Calculations on [Ta(C₆H₁₀NO₄)(OH)₂(H₂O)] in water (pentagonal bipyramidal, singlet, ligand bound by 2 alcohol O, 1 amine N and 1 carboxyl O; ligand, in any protonation state: bicinate) with B3LYP-D4/C-PCM with 12 explicit outer waters yield a no. of H-bonds accepted from outer H₂O of 7.